At the HSE06 hybrid DFT level, V_O defect in the interface region of a-HfO2 on a-In2O3 (0.5 Å into the amorphous In2O3 from interface 2, at a site bonded to 1 Hf + 2 In) (remark: one site in one model; one charge is only metastable; the glass itself may hold the carrier; a nearby site is lower; a lower state of another sort isn't counted; not converged with the cell's size; a lower structure may be missing; this method missed its lab check) shows a transition level above valence band of amorphous In2O3 (+2/0) of 2.82 eV, a transition level below conduction band of amorphous In2O3 (+2/0) of -0.79 eV, a transition level above valence band of amorphous HfO2 (+2/0) of 2.83 eV and a transition level below conduction band of amorphous HfO2 (+2/0) of 2.72 eV.